Simulation summary

1. MoCrS2Se2 in P3m1: r2SCAN+rVV10 K0 49 GPa